Computed values

Compound; Symmetry; System; Theory; Remark; Result
ScPtGe; Pnma, no. 62; -; WC; -; D(E) averaged from about 0.4 eV below to about 0.4 eV above E_F 0.425 states/eV per atom
Hf2Ir2Co2InGa; P-4m2, no. 115; -; GAM; -; "D(E) averaged from about 0.4 eV below to about 0.4 eV above E_F 0.417 states/eV per atom; spin polarization near the Fermi level 40.78 %; largest atomic spin magnetic moment 1.108 Bohr magnetons"
HfTi2VSi8; P1, no. 1; -; HISS; -; D(E) averaged from about 0.4 eV below to about 0.4 eV above E_F 0.237 states/eV per atom
NbCu4; I4/m, no. 87; -; DFT-HSE06; -; D(E) averaged from about 0.4 eV below to about 0.4 eV above E_F 0.466 states/eV per atom
La3PbC; R-3m, no. 166; substitutional Al impurity at the Pb site (AlPb), 1 in every 7 substituted; DFT-r2SCAN; -; D(E) averaged from about 0.4 eV below to about 0.4 eV above E_F 0.498 states/eV per atom
Au2Al; Fmmm, no. 69; -; DFT-HSE06; -; D(E) averaged from about 0.4 eV below to about 0.4 eV above E_F 0.200 states/eV per atom
MgV2O4; Imma, no. 74; substitutional Sb impurity at the Mg site (Sb_Mg), 1 in every 4 substituted; DFT-HSE06; -; "D(E) averaged from about 0.4 eV below to about 0.4 eV above E_F 0.085 states/eV per atom; spin polarization near the Fermi level 99.59 %; net spin magnetic moment per cell 17 Bohr magnetons; largest atomic spin magnetic moment 1.861 Bohr magnetons"
TaMoS3Se; P-3m1, no. 164; -; rVV10; -; D(E) averaged from about 0.4 eV below to about 0.4 eV above E_F 0.343 states/eV per atom
L12 NbRh3; -; -; WC; -; D(E) averaged from about 0.4 eV below to about 0.4 eV above E_F 0.630 states/eV per atom
L10 TaIr; -; -; WC; -; D(E) averaged from about 0.4 eV below to about 0.4 eV above E_F 0.750 states/eV per atom
Pd8AuSn2; Immm, no. 71; -; DFT-PBEsol; -; "D(E) averaged from about 0.4 eV below to about 0.4 eV above E_F 0.464 states/eV per atom; Voigt–Reuss–Hill shear modulus 44.94 GPa; Young's modulus E in the Hill approximation 123.5 GPa; Poisson's ratio (Hill) 0.374; aggregate compressional wave velocity V_P 4.326 km s⁻¹; transverse wave speed c_T in a polycrystalline solid 1.938 km s⁻¹"
MgPt3; Cmmm, no. 65; substitutional Li impurity at the Mg site (LiMg), 1 in every 8 substituted; r²SCAN+rVV10; -; D(E) averaged from about 0.4 eV below to about 0.4 eV above E_F 0.635 states/eV per atom
La2BiO2; I4/mmm, no. 139; substitutional Ti impurity at the La site (TiLa), 1 in every 10 substituted; r²SCAN+SOC; -; D(E) averaged from about 0.4 eV below to about 0.4 eV above E_F 0.238 states/eV per atom
dizirconium carbide; C2/m, no. 12; substitutional S impurity at the C site (SC), 1 in every 12 substituted; DFT-HSE06; -; D(E) averaged from about 0.4 eV below to about 0.4 eV above E_F 0.485 states/eV per atom
TiCu7Al5; C2; Zn substituting for Al (next to 6 Cu), 1 in 10; DFT-r2SCAN; -; D(E) averaged from about 0.4 eV below to about 0.4 eV above E_F 0.353 states/eV per atom
Ni2In3; P-3m1, no. 164; substitutional Nb impurity at the Ni site (NbNi), 1 in every 12 substituted; DFT-r2SCAN; -; D(E) averaged from about 0.4 eV below to about 0.4 eV above E_F 0.412 states/eV per atom
tantalum disulfide; R-3m, no. 166; substitutional Sc impurity at the Ta site (ScTa), dopant: Sc, 14.3%; vdW-DF3-opt1; doubtful: the cells may differ in a second way, such as a distortion that only some of them made, so their differences needn't come from the stated change; D(E) averaged from about 0.4 eV below to about 0.4 eV above E_F 0.338 states/eV per atom
marcasite-type ruthenium dinitride; -; substitutional Au impurity at the Ru site (AuRu), 1 in every 8 substituted; DFT-r2SCAN; -; D(E) averaged from about 0.4 eV below to about 0.4 eV above E_F 0.322 states/eV per atom
NbCu2; P63/mmc, no. 194; -; DFT (LDA); -; D(E) averaged from about 0.4 eV below to about 0.4 eV above E_F 1.099 states/eV per atom
WTi2IrO8; Cmm2, no. 35; substitutional F impurity at the O site (FO) (site 2 of 4), dopant: F, 12.5%; PBEsol+U; -; D(E) averaged from about 0.4 eV below to about 0.4 eV above E_F 0.351 states/eV per atom
Pt5Se9Te; P3m1, no. 156; -; rVV10; -; D(E) averaged from about 0.4 eV below to about 0.4 eV above E_F 0.316 states/eV per atom
1T-platinum ditelluride; -; -; DFT-r2SCAN; -; D(E) averaged from about 0.4 eV below to about 0.4 eV above E_F 0.364 states/eV per atom
HfFeCoGa; F-43m; Ni substituting for Co, 1 in 8; DFT-HSE06; -; D(E) averaged from about 0.4 eV below to about 0.4 eV above E_F 0.256 states/eV per atom
IrInO4; P21/c; -; r²SCAN+rVV10; -; D(E) averaged from about 0.4 eV below to about 0.4 eV above E_F 0.493 states/eV per atom